First-principles data

Sr2TiGeO6 (space group Fm-3m) by HSE06 hybrid DFT -> theoretical least direct gap 4.46 eV, density 5.73 g/cm³
triclinic CaTh₄(AsO₄)₆ (space group P1) by HSE06 hybrid DFT -> theoretical least direct gap 6.12 eV
orthorhombic Tl₂C₂O₄ (space group Pbam) by HSE06 hybrid DFT -> theoretical least direct gap 3.74 eV
orthorhombic Sr₄GeTe₂ (space group Pnma) by HSE06 hybrid DFT -> theoretical least direct gap 0.25 eV, theoretical band gap with spin-orbit coupling 0.26 eV
monoclinic ScGaO₃ (space group C2/m) by HSE06 hybrid DFT -> theoretical least direct gap 5.33 eV, theoretical band gap with spin-orbit coupling 5.33 eV, density 4.58 g/cm³, energy above competing phases -10 meV/atom
MgZnSiO4 (space group Pnma) by HSE06 hybrid DFT -> theoretical least direct gap 5.21 eV, density 4.10 g/cm³, energy above competing phases 39 meV/atom
monoclinic Sr₃AlN₃ (space group P2₁/c) by HSE06 hybrid DFT -> theoretical least direct gap 2.45 eV, theoretical band gap with spin-orbit coupling 2.45 eV
rhombohedral Sn₅V₆O₂₄ (space group R3) by HSE06 hybrid DFT -> theoretical least direct gap 4.02 eV, theoretical band gap with spin-orbit coupling 3.93 eV
Be3Ga2Si6O18 (space group C222) by HSE06 hybrid DFT -> theoretical least direct gap 6.31 eV
cubic Ge₂₀Si₃ (space group Pm3̄n) by HSE06 hybrid DFT -> theoretical least direct gap 1.99 eV, theoretical band gap with spin-orbit coupling 1.77 eV, density 4.37 g/cm³, energy above competing phases 52 meV/atom
monoclinic Mg₂ZrO₄ (space group C2/m) by HSE06 hybrid DFT -> theoretical least direct gap 5.57 eV, theoretical band gap with spin-orbit coupling 5.57 eV
monoclinic Ba₂Si₃O₈ (space group P2₁/c) by r2SCAN meta-GGA -> theoretical least direct gap 5.18 eV